Mg/Rh(111) (single adatom, B step, triangular microfacet) by transition-state theory on r2SCAN+rVV10 with PBEsol's prefactor (remark: this method missed its lab check on barriers; the slab's magnetism may be an artefact) → edge-diffusion jump rate per path along the base of the step at 25 °C 2e+08 s⁻¹, edge-diffusion jump rate per path along the base of the step at 100 °C 1.3e+09 s⁻¹, edge-diffusion jump rate per path along the base of the step at 250 °C 1.2e+10 s⁻¹, edge-diffusion jump rate per path along the base of the step at 400 °C 3.9e+10 s⁻¹
wurtzite GaN, Sc_Ga-F_i pair, μ_tot(q = 0) = 1 μB, μ_tot(q = -1) = 0 μB by DFT-r2SCAN (remark: one charge is never the lowest (negative U); such values missed their lab check) → energy of the effective phonon mode at charge 0, 1D configuration coordinate for the 0/-1 transition 19 meV, Franck–Condon energy E_FC in final charge state -1, from the ground-state geometry of initial charge state 0 1.88 eV, Huang–Rhys factor in charge state -1, starting from the geometry of charge state 0 45, energy of the effective phonon mode at charge -1, 1D configuration coordinate for the 0/-1 transition 40 meV